* ordered Mg0.5Cd0.25Zn0.25Se (I-42m, tetragonal): r2SCAN+rVV10 elastic stiffness constant C11 70.5 GPa, elastic stiffness constant C12 48.6 GPa, elastic stiffness constant C13 47.9 GPa, elastic stiffness constant C33 67.8 GPa, elastic stiffness constant C44 26.9 GPa, elastic stiffness constant C66 27.5 GPa
* Ga1 Mg6 Zn2 (Immm, orthorhombic): DFT (r2SCAN) volume-normalised absorption cross-section of a small spherical particle in water over 400–700 nm 6.6 μm²/μm³, volume-normalised absorption cross-section of a small spherical particle in water over 700–1350 nm 1.9 μm²/μm³